Formula  System  Theory  Remark  Result
the gas-phase ion-pair formation e⁻ + SiH(OMe)2 → SiH(OMe)⁻ + OCH3⁺ (rearranged) + e⁻  -  PBE0-D3(BJ)//ωB97X-D3(BJ)  not checked against measurements  thermodynamic energy threshold E_thr at 0 K 10.15 eV
Sr-doped anatase TiO2 with 1 Sr on the Ti sublattice and 2 H at interstitial sites per 16 f.u.  lowest-energy configuration found, relaxed to zero stress, space group C2, parent anatase axes with a ≤ b, single domain at 0 K and constant strain  DFT-LDA  the same calculation in r2SCAN+rVV10 missed its lab check  b-axis relative permittivity between −1 and +1 MV/cm 39.2; induced polarization ΔPb at 1 MV/cm (E ∥ b, polarity with the weaker response) 3.37 μC/cm²; energy storage density at 1 MV/cm along b, in the stiffer direction 1.67 J/cm³; induced polarisation along the b axis at 1 MV/cm (softer polarity) 3.40 μC/cm²; charged energy density for a b-axis field of 1 MV/cm with the dielectrically softer polarity 1.70 J/cm³